Calculated properties

Q: What does CAM-B3LYP give for C₂₀H₁₄N₄ in P1̄, No. 2 (pressure: 3 GPa)?
A: The theoretical direct gap Eg,dir is 5.332 eV.